First-principles data

W2Ta2SSe7 (P3m1) by r2SCAN → density of states within about 0.4 eV of the Fermi energy 0.342 states/eV per atom